At the ωB97M-V//ωB97X-D3(BJ) level, gaseous HfCl4(AsH3) (name: (arsine)tetrachlorohafnium) (remark: not checked against measurements) shows a vertical ionization energy of 10.45 eV, an adiabatic ionization energy of 9.55 eV, a vertical electron affinity of 0.68 eV, an adiabatic electron affinity of 1.09 eV and an anion vertical detachment energy of 1.84 eV.
According to PBE0-D3(BJ)//ωB97X-D3(BJ), gaseous MnMe2 (name: dimethylmanganese) has a vertical ionization energy of 8.46 eV.
According to PBE0-D3(BJ)//ωB97X-D3(BJ), gaseous Sn(OMe)4 (name: tetramethoxotin) (remark: not checked against measurements) has a vertical ionization energy of 9.61 eV, an adiabatic ionization energy of 9.10 eV, an adiabatic electron affinity of 1.19 eV and an anion vertical detachment energy of 2.52 eV.
According to r²SCAN-D4//ωB97X-D3(BJ), gaseous TaCl4(StBu) (name: (tert-butanethiolato)tetrachlorotantalum) (remark: not checked against measurements) has a vertical ionization energy of 9.37 eV, an adiabatic ionization energy of 8.34 eV, a vertical electron affinity of 2.10 eV, an adiabatic electron affinity of 2.35 eV and an anion vertical detachment energy of 2.56 eV.